DFT results

Pt replacing Rh (9-fold site) in Al$_5$Rh$_2$ in P6$_3$/mmc, No. 194 (on 1 of 8 sublattice sites) was studied in DFT (r2SCAN), where its energy of substitution equals 0.06 eV.
Within r2SCAN+D3(BJ), As substituting for S (site 2 of 4) in Zr2TiSnS8 in P2/m (1 in 16) is found to have an energy of substitution of 2.96 eV.
In replacing Mg in HfMgNiZn in F$\bar{4}$3m, No. 216 (on 1 of 8 sublattice sites) was studied in r2SCAN+SOC, where its energy of substitution equals -0.30 eV.
Se replacing Cl in ClKO$_2$ in Cmcm, No. 63 (on 1 of 8 sublattice sites) was studied in DFT-PBEsol, where its energy of substitution equals -1.51 eV.
As substituting for P in PdP3 in Im-3 (1 in 24) was studied in r2SCAN+D3(BJ)-ATM+SOC (remark: doubtful: it includes the strain energy of another functional's geometry), where its energy of substitution equals 0.28 eV.
Within hybrid DFT (HSE06), W replacing Nb in half-Heusler CoGeNb (on 1 of 8 sublattice sites) (remark: doubtful: it includes the strain energy of another functional's geometry) is found to have an energy of substitution of 2.22 eV.
Within PET-MAD-S 1.6 (machine-learned potential), Al replacing Hg (site 4 of 4) in Hg$_3$Se$_2$Te in Pmm2, No. 25 (on 1 of 12 sublattice sites) is found to have an energy of substitution of -1.47 eV.
Within hybrid DFT (HSE06), vanadium replacing Ti in AsCTi$_2$ in R$\bar{3}$m, No. 166 (on 1 of 14 sublattice sites) (remark: doubtful: it includes the strain energy of another functional's geometry) is found to have an energy of substitution of 0.82 eV.
Zn replacing In (site 1 of 3) in AuBiIn in P3m1, No. 156 (on 1 of 12 sublattice sites) was studied in optB88-vdW (remark: doubtful: it includes the strain energy of another functional's geometry), where its energy of substitution equals 0.27 eV.
Within BEEF-vdW, O replacing N (site 1 of 7) in N$_7$NbTi$_3$Zr$_3$ in Cm, No. 8 (on 1 of 21 sublattice sites) (remark: doubtful: it includes the strain energy of another functional's geometry) is found to have an energy of substitution of -1.89 eV.
S replacing As in As$_2$Cu$_2$Hf in P$\bar{3}$m1, No. 164 (on 1 of 18 sublattice sites) was studied in DFT-PBEsol, where its energy of substitution equals -0.21 eV.
Within hybrid DFT (HSE06), F replacing O (next to 2 Pt and 1 Ti) in O$_4$PtTi in I4$_1$md, No. 109 (on 1 of 24 sublattice sites) (remark: doubtful: it includes the strain energy of another functional's geometry) is found to have an energy of substitution of 0.31 eV.
Ag replacing Hg in ordered Mg$_{0.75}$Hg$_{0.25}$Se in Pmn2$_1$, No. 31 (on 1 of 4 sublattice sites) was studied in DFT (LDA) (remark: doubtful: it includes the strain energy of another functional's geometry), where its energy of substitution equals 1.61 eV.
Within DFT (LDA), Sb replacing Ge in Al$_3$CuGe$_2$Mg$_3$ in P31m, No. 157 (on 1 of 6 sublattice sites) (remark: doubtful: it includes the strain energy of another functional's geometry) is found to have an energy of substitution of 0.26 eV.
Within DFT-PBEsol, Cd replacing Cu in AgCuLaY in P4mm, No. 99 (on 1 of 8 sublattice sites) is found to have an energy of substitution of -0.29 eV.
Within hybrid DFT (HSE06), Rh substituting for Ge in Hf3Ge2 in P4/mbm (1 in 12) is found to have an energy of substitution of 0.68 eV.
Cd replacing Mg in GaMgPt$_2$ in I4/mmm, No. 139 (on 1 of 8 sublattice sites) was studied in r2SCAN+D3(BJ), where its energy of substitution equals 1.52 eV.
Ca replacing Ba in Ruddlesden-Popper Ba$_2$O$_4$Zr in I4/mmm, No. 139 (on 1 of 10 sublattice sites) was studied in DFT-PBEsol, where its energy of substitution equals 0.45 eV.
Within DFT-PBEsol, Mg replacing Zn in In$_2$Sr$_2$Zn in C2/m, No. 12 (on 1 of 6 sublattice sites) is found to have an energy of substitution of 0.19 eV.
Within WC, Ag substituting for Zn in Pt2ZnGa2 in P-3m1 (1 in 6) (remark: doubtful: it includes the strain energy of another functional's geometry) is found to have an energy of substitution of 1.15 eV.
Within DFT (LDA), Sn replacing Ge in AlCoGe in P4/nmm, No. 129 (on 1 of 8 sublattice sites) (remark: doubtful: it includes the strain energy of another functional's geometry) is found to have an energy of substitution of 0.67 eV.
Within DFT (r2SCAN), Ti substituting for Ta in TaPt2Ni in Pmmn (1 in 8) is found to have an energy of substitution of -0.44 eV.
Within rev-vdW-DF2, Sb replacing Bi (site 3 of 3) in Bi$_3$InS$_6$ in Cm, No. 8 (on 1 of 9 sublattice sites) (remark: doubtful: it includes the strain energy of another functional's geometry) is found to have an energy of substitution of 0.28 eV.
Within optB88-vdW, Pb replacing In (site 4 of 4) in AlAsIn$_4$Sb$_4$ in P1, No. 1 (on 1 of 12 sublattice sites) (remark: doubtful: it includes the strain energy of another functional's geometry) is found to have an energy of substitution of 0.67 eV.